Computed values

At the r2SCAN+rVV10 level, Bi(TeO3)I in P21/c shows a density of 6.81 g/cm³, an energy above competing phases of -5 meV/atom and a cohesive energy of 3.62 eV/atom. According to HSE06, Ag2Cr2O7 in P-1 has a calculated band gap of 2.45 eV.